{"formula": "Mo3WSe6Te2", "sg": "No. 8", "case": "Bi_{Se} (site 1 of 3), 1 out of 12", "xc": "PBEsol", "remark": "doubtful: it includes the strain energy of another functional's geometry", "substitution energy E_sub [eV]": 2.16}
{"formula": "Li2BeSiTe4", "sg": "I-4", "case": "Co substituting for Li (site 1 of 2), 1 in 8", "xc": "optB86b-vdW", "remark": "doubtful: it includes the strain energy of another functional's geometry", "substitution energy E_sub [eV]": 2.84}